Simulation summary

## BiTe2Br4 (space group P-1)
r²SCAN+rVV10 results
field gradient Vzz (Bi): -16.8 ×10²¹ V/m²
field gradient's asymmetry (Bi): 0.21
quadrupole coupling size (Bi): 172 MHz
highest NQR line (Bi): 28.5 MHz

## Al3 C3 Hf4 Ta2 (space group No. 15)
DFT (r2SCAN) results
field gradient Vzz (Ta): 8.75 ×10²¹ V/m²
field gradient's asymmetry (Ta): 0.31
quadrupole coupling size (Ta): 671 MHz
highest NQR line (Ta): 142 MHz